diamond cubic Si (Fd-3m), C on Si's site next to a vacancy of Si, charge +1, C3v symmetry, atom: the defect's C, with 3 Si as neighbours by r2SCAN → Einstein wavenumber ν̃_E in the stiffest direction with the remaining atoms held fixed 655 1/cm, Einstein-oscillator wavenumber ν̃_E for one atom vibrating along its second-stiffest axis in an otherwise rigid lattice 655 1/cm, lowest vibrational wavenumber from the single-atom partial Hessian (all other atoms frozen) 360 1/cm
monoclinic HfO2 (P21/c), Si on Hf's site next to a vacancy of Hf, charge -4, C1 symmetry, atom: the defect's Si, with 4 O and 1 Hf as neighbours by r2SCAN → Einstein wavenumber ν̃_E in the stiffest direction with the remaining atoms held fixed 779 1/cm, Einstein-oscillator wavenumber ν̃_E for one atom vibrating along its second-stiffest axis in an otherwise rigid lattice 667 1/cm, lowest vibrational wavenumber from the single-atom partial Hessian (all other atoms frozen) 505 1/cm
4H-SiC (P63mc), Si on C's site next to vanadium (V, which isn't a vacancy) on Si's site, 4H polytype, charge +1, C3v symmetry, atom: the defect's Si, with 3 Si and 1 V as neighbours by HSE06 at r²SCAN's lattice → Einstein wavenumber ν̃_E in the stiffest direction with the remaining atoms held fixed 468 1/cm
α-quartz SiO2, defect pair of a Ge dopant on a Si site and the O self-interstitial, charge 0, C1 symmetry, atom: the defect's O, with 1 O and 1 Si as neighbours by r2SCAN → Einstein wavenumber ν̃_E in the stiffest direction with the remaining atoms held fixed 771 1/cm, Einstein-oscillator wavenumber ν̃_E for one atom vibrating along its second-stiffest axis in an otherwise rigid lattice 632 1/cm, lowest vibrational wavenumber from the single-atom partial Hessian (all other atoms frozen) 270 1/cm
2H-MoS2, N dopant on a S site, 2H polytype, at the measured lattice, charge 0, C3v symmetry, atom: the defect's N, with 3 Mo as neighbours by r2SCAN → Einstein wavenumber ν̃_E in the stiffest direction with the remaining atoms held fixed 566 1/cm, Einstein-oscillator wavenumber ν̃_E for one atom vibrating along its second-stiffest axis in an otherwise rigid lattice 545 1/cm, lowest vibrational wavenumber from the single-atom partial Hessian (all other atoms frozen) 538 1/cm
α-Al2O3, defect pair of a Si dopant on an Al site and an Al vacancy defect, charge -2, C3 symmetry, atom: the defect's Si, with 6 O as neighbours by r2SCAN → Einstein wavenumber ν̃_E in the stiffest direction with the remaining atoms held fixed 529 1/cm, Einstein-oscillator wavenumber ν̃_E for one atom vibrating along its second-stiffest axis in an otherwise rigid lattice 528 1/cm, lowest vibrational wavenumber from the single-atom partial Hessian (all other atoms frozen) 471 1/cm
β-Si3N4, defect pair of a C dopant on a Si site and a N vacancy defect, charge 0, Cs symmetry, atom: the defect's C, with 3 N as neighbours by r2SCAN → Einstein wavenumber ν̃_E in the stiffest direction with the remaining atoms held fixed 904 1/cm, Einstein-oscillator wavenumber ν̃_E for one atom vibrating along its second-stiffest axis in an otherwise rigid lattice 901 1/cm, lowest vibrational wavenumber from the single-atom partial Hessian (all other atoms frozen) 470 1/cm
BN (F-43m), Si on B's site next to a vacancy of B, charge -1, Cs symmetry, atom: the defect's Si, with 4 N as neighbours by RPBE at r²SCAN's lattice → Einstein wavenumber ν̃_E in the stiffest direction with the remaining atoms held fixed 750 1/cm